MoTi2Se6 (C2/m) was studied in rVV10, where its mean atomic volume equals 22 Å3/atom. SeMoO6 (Cmmm) was studied in PBE, where its mean atomic volume equals 14 Å3/atom.